First-principles data

HSE06@PBE gives BiBr3 in No. 182 (-4.5% biaxial strain in the (0001) plane) a calculated band gap of 2.36 eV.
HSE06@PBE predicts that SiGeN2O in No. 9 (-1% uniaxial strain along [100]) has a calculated band gap of 5.28 eV.
r²SCAN predicts that alpha-Li3N (+2% biaxial strain in the (0001) plane) (remark: without LO-TO splitting) has a highest zone-center phonon of 689 cm⁻¹.
PET-OMat-S (machine-learned potential) predicts that InAlO3 in No. 194 has a lowest optical phonon at the zone centre (negative if imaginary) of 91.32 cm⁻¹.